LDA predicts that the (110) tetragonal BeO2Zn surface (I-42d) (7.5 Å slab) (remark: doubtful: it includes the strain energy of another functional's geometry) has a γ_surf of 1.76 J/m^2. PET-MAD-S 1.6 (machine-learned potential) predicts that the (110) cubic OsZr surface (Pm-3m) (13.9 Å slab) has a γ_surf of 2.60 J/m^2. PBEsol predicts that the (100) orthorhombic In5P2Sb3 surface (Imm2) (4.4 Å slab) has a γ_surf of 0.41 J/m^2. MACE-MPA-0 (machine-learned potential) predicts that the (11-20) hexagonal CuTi surface (P-6m2) (4.0 Å slab) has a γ_surf of 1.46 J/m^2.